Calculated properties

The (11-20) surface plane of hexagonal C1 Nb1 Ru1 Zr1 [P-6m2, hexagonal] (film 6.2 angstroms in thickness) was studied in HSE12s, where its calculated bandgap energy equals 0.0 eV. Within DFT-HSE06, the (110) surface of HfZr2Ag [P4/mmm] (8.9 Å film) is found to have a calculated bandgap energy of 0.0 eV. The (110) surface of CdHg2Se2Te [Cmc21] (6.6 Å film) was studied in DFT-HSE06, where its calculated bandgap energy equals 2.0 eV. Within r²SCAN+SOC, tetragonal C1 Hf1 N3 Zr3 [P4mm, tetragonal] is found to have a calculated bandgap energy of 0.0 eV. The (010) surface plane of orthorhombic Cs1 Rb1 Sb1 Tl1 [Imm2, orthorhombic] (film 9.3 angstroms in thickness) was studied in DFT-HSE06, where its calculated bandgap energy equals 0.3 eV. Within HSE03, the (010) surface plane of double perovskite Sr2ScNbO6 [P2_1/c, monoclinic] (film 5.7 angstroms in thickness) is found to have a calculated bandgap energy of 4.3 eV. Within DFT-PBEsol, rhombohedral C1 Ga1 Ti2 [R-3m, rhombohedral] is found to have a calculated bandgap energy of 0.0 eV. The (11-20) surface plane of trigonal Bi1 Ca1 Mg2 P1 [P3m1, trigonal] (film 6.7 angstroms in thickness) was studied in DFT-HSE06, where its calculated bandgap energy equals 1.2 eV. monoclinic Cu1 Ir1 S2 [P2_1/m, monoclinic] was studied in DFT-HSE06, where its calculated bandgap energy equals 1.9 eV. tetragonal Cd3 Se2 Te1 [I-4m2, tetragonal] was studied in M06-SX, where its calculated bandgap energy equals 1.4 eV. tetragonal Al1 Cu1 Ni2 [I4/mmm, tetragonal] was studied in r²SCAN+rVV10, where its calculated bandgap energy equals 0.0 eV. Within DFT-PBEsol, the (110) surface plane of tetragonal Pd2 Ti3 [P4/mmm, tetragonal] (film 4.0 angstroms in thickness) is found to have a calculated bandgap energy of 0.0 eV. A (100) thin film of Bi1 Ca2 Pd2 (around 8 Å in thickness, indices relative to the ordered structure's axes, outermost Ca exchanged for Ba) was studied in MS1, where its calculated bandgap energy equals 0.0 eV. Within DFT-PBEsol, monoclinic Ag2 In3 Sn2 [C2/m, monoclinic] is found to have a calculated bandgap energy of 0.0 eV. Within HSEsol, orthorhombic Al2 Si2 Sr3 [Immm, orthorhombic] is found to have a calculated bandgap energy of 0.0 eV. The (11-20) surface plane of rhombohedral Co1 La6 Rh1 [R-3, rhombohedral] (film 10.1 angstroms in thickness) was studied in BEEF-vdW, where its calculated bandgap energy equals 0.0 eV. Within DFT-HSE06, a (100) thin film of dihafnium silicide (~10 Å thick, outermost Hf replaced by Nb) is found to have a calculated bandgap energy of 0.0 eV. Rb5Cl4I [C2/m] was studied in HSE12s, where its calculated bandgap energy equals 4.9 eV. Within DFT-HSE06, the (010) surface plane of orthorhombic Cd3 S2 Se2 Zn1 [Amm2, orthorhombic] (film 5.3 angstroms in thickness) is found to have a calculated bandgap energy of 2.0 eV. The (100) surface plane of tetragonal Ba1 Cu1 P1 S4 [I-4, tetragonal] (film 13.5 angstroms in thickness) was studied in DFT-HSE06, where its calculated bandgap energy equals 3.4 eV. When YSi (Cmcm) is measured, the band gap is 0 eV (metallic, no gap). Within DFT-PBEsol, monoclinic yttrium monosilicide [P2_1/m, monoclinic] is found to have a calculated bandgap energy of 0.0 eV. Within DFT-HSE06, the (11-20) surface of HfZrAsP [P-3m1] (5.5 Å film) is found to have a calculated bandgap energy of 0.0 eV. Within SOGGA, the (010) surface of Cu6Zn5Al [Cmmm] (18.9 Å film) is found to have a calculated bandgap energy of 0.0 eV. The (110) surface plane of monoclinic Co1 Te1 Y3 [P2_1/m, monoclinic] (film 13.8 angstroms in thickness) was studied in DFT (LDA), where its calculated bandgap energy equals 0.0 eV.